Computed values

Si(100)-(2×1), with one Cl on each dimer atom, etch step (*Ge)2(*GeCl)SiCl + Cl(g) → (*Ge)2SiCl2 + *GeCl• (Cl• breaking the Si-Ge dimer bond, from the Si side; Ge in place of three of the site's Si neighbours), 1.18 nm² cell; r2SCAN+rVV10 (remark: not checked against measurements; other bonds change too; without the halogen atom's spin-orbit coupling); energy of reaction, separated reactants to product: -1.72 eV
reaction iPr-amd* → CH3CH(CH3)NC(CH2)NCH(CH3)CH3* + H* on Si-terminated CoSi2(111), iPr-amd: N,N'-diisopropylacetamidinate; rev-vdW-DF2 (remark: not checked against measurements); energy of reaction with all species adsorbed separately: 0.18 eV
Langmuir–Hinshelwood reaction O* + H2O* → 2 OH* on Mo(111); rev-vdW-DF2 (remark: not checked against measurements); energy of reaction with all species adsorbed separately: -0.44 eV
amorphous HfO2, reaction Hf-O + HBr → Hf-Br + H-O of one molecule with one Hf-O bond, at one 2.26 Å bond picked as typical, with the attacked Hf bonded to 7 O, and the leaving O to 4 Hf at angles of 103°, 114° and 137° to the bond; rev-vdW-DF2 on r2SCAN+rVV10 geometries (remark: the same calculation in r2SCAN+rVV10 missed its lab check on reaction energies; a learned potential made the glass; other bonds change too; the search is unsure in glasses with a metal; the molecule falls apart with no barrier; includes a lasting rearrangement of the glass); product-state energy with the free molecule plus empty glass as the zero of energy (negative = more stable): 2.64 eV
the reaction PF2O* → PF2* + O* on Rh(211); RPBE//rev-vdW-DF2 (remark: not checked against measurements); energy of reaction with all species adsorbed separately: 0.03 eV
cleavage of hydrogen from surface-bound CH3N, with CH2N and H both staying adsorbed, on TaSi2(10-12) terminated by silicon; optB88-vdW//rev-vdW-DF2 (remark: not checked against measurements; the surface itself rearranges); energy of reaction with all species adsorbed separately: 0.45 eV
amorphous Si3N4 surface with 4.3 NH2 nm⁻² and 4.3 NH nm⁻², reaction N-H* + Hf(NMe2)4 → N-Hf(NMe2)3* + HNMe2 (Hf(NMe2)4 = tetrakis(dimethylamido)hafnium) at a full inhibitor layer of butanoic acid (bound by nPrCOOH + NH2* → C4H7O2* + NH3; 4.3 per nm²), less one molecule per cell,, 1.16 nm² supercell; HSE06-D3(BJ)//r2SCAN+rVV10 (remark: not checked against measurements; its edge-sharing tetrahedra may be unusually reactive; one patch of a glass that a learned potential made; the separated products may be too high; the slab has a lower form); reaction energy to the fully separated products, referenced to the separated reactants: 1.14 eV
the reaction SiBr2Cl2* → SiBrCl2* + Br* on Si-terminated C54-TiSi2(111); optB88-vdW//rev-vdW-DF2 (remark: not checked against measurements); energy of reaction with all species adsorbed separately: -0.88 eV
the reaction cyclo[C(C(C)(CH3))CCHC(CH3)(O)CHCH]* + O* → cyclo[C(C(C)(CH2))CCHC(CH3)(O)CHCH]* + OH* on Ru(10-11); optB88-vdW//rev-vdW-DF2 (remark: not checked against measurements); energy of reaction with all species adsorbed separately: 0.48 eV
the reaction Co(CH2CHCH2)(CO)3* → Co(CH2CHCH2)(CO)2* + CO* on Co/Si-terminated CoSi(100) precovered with 3.8 CO per nm², 1.56 nm² cell; RPBE//rev-vdW-DF2 (remark: this method puts whole depositions too far uphill; an adsorbed state may be short-lived); energy of reaction with all species adsorbed separately: -2.22 eV
MoSi2(10-11) surface reaction SiF3* → SiF2* + F* (hexagonal crystal structure, Si-terminated slab); RPBE//rev-vdW-DF2 (remark: not checked against measurements); energy of reaction with all species adsorbed separately: -0.05 eV
decomposition SiHI2* → SiI2* + H* over Si-terminated IrSi(011), indexed with b < a < c; rev-vdW-DF2 (remark: not checked against measurements); energy of reaction with all species adsorbed separately: -0.33 eV
reaction tmeda* → CH3N(CH3)CH2CHN(CH3)CH3* + H* on Al/Ni-terminated NiAl(110), tmeda: tetramethylethylenediamine; rev-vdW-DF2 (remark: not checked against measurements); energy of reaction with all species adsorbed separately: 0.24 eV
cleavage of hydrogen from surface-bound AlH(CH3)Br, with Al(CH3)Br and H both staying adsorbed, on Al3Ta(110) terminated by aluminum; RPBE//rev-vdW-DF2 (remark: this method puts whole depositions too far uphill); energy of reaction with all species adsorbed separately: 0.61 eV
pristine anatase TiO2(101), etch step *OH + *OH → *O + H2O(g) (H2O forming from OH and a neighbouring OH; once the site has reacted with 2 HF), 1.16 nm² surface cell; r2SCAN+rVV10 (remark: not checked against measurements; the initial surface may have a lower form); reaction energy to the separated products: 1.17 eV; reaction energy excluding product desorption: 0.36 eV
amorphous SiO2 with 4.1 OH per nm², reaction [C2H3O2]* + MoCl5 → Cl* + [C2H3O2]MoCl4 at a full inhibitor layer of acetic acid (bound by AcOH + OH* → C2H3O2* + H2O; 3.4 per nm²), 1.45 nm² cell; r2SCAN+rVV10 (remark: not checked against measurements; one patch of a glass that a learned potential made; the slab has a lower form); ΔE, separated reactants → adsorbed products: -0.93 eV; reaction energy to the fully separated products, referenced to the separated reactants: -0.11 eV
decomposition of chemisorbed or physisorbed Al(CH3)2Cl to surface-bound Al(CH3)2 and Cl on Al/Ir-terminated IrAl(110); optB88-vdW//rev-vdW-DF2 (remark: this method puts whole depositions too far uphill); energy of reaction with all species adsorbed separately: 0.35 eV
CHCHC* → CHC* + CH* on Co(0001); rev-vdW-DF2 (remark: not checked against measurements); energy of reaction with all species adsorbed separately: -0.07 eV
surface reaction Ir(CH2CHCH2)(CO)3_ads → Ir(CH2CCH2)(CO)3_ads + H_ads on single-crystal Ir(111); optB88-vdW//rev-vdW-DF2 (remark: this method puts whole depositions too far uphill; a bond is so stretched that an adsorbate may be little more than its pieces; a ligand is bound by another atom than usual); energy of reaction with all species adsorbed separately: -0.25 eV
bond scission in CHCHC* to give C2H2* and C* on a β-Mo2N(001) slab terminated by Mo and N atoms; RPBE//rev-vdW-DF2 (remark: not checked against measurements); energy of reaction with all species adsorbed separately: -0.77 eV
reaction Ni(CH2CHCH2)(Cp)* → Ni(CH2CHCH)(Cp)* + H* on Ni-terminated δ-Ni2Si(100) (axes b < a < c); optB88-vdW//rev-vdW-DF2 (remark: this method puts whole depositions too far uphill); energy of reaction with all species adsorbed separately: 0.26 eV
splitting of the cyclic adsorbate CH2CH2CHCHCH into adsorbed CpH and one hydrogen adatom on the aluminum-terminated (110) facet of Al3Ti; RPBE//rev-vdW-DF2 (remark: not checked against measurements); energy of reaction with all species adsorbed separately: 0.51 eV
dissociation of adsorbed PtO into adsorbed Pt and O on Pt(111); rev-vdW-DF2 (remark: this method puts whole depositions too far uphill); energy of reaction with all species adsorbed separately: 0.05 eV
clean TiN(100), reaction [CH3S]* + Ru(EtCp)2 → EtCp* + [CH3S]Ru(EtCp) (Ru(EtCp)2 = bis(ethylcyclopentadienyl)ruthenium) at a full inhibitor layer of methanethiol (bound by MeSH → CH3S* + ½ H2; 6.2 per nm²), less one molecule per cell,, 1.78 nm² supercell; optB88-vdW//r2SCAN+rVV10 (remark: not checked against measurements); reaction energy to the fully separated products, referenced to the separated reactants: 3.71 eV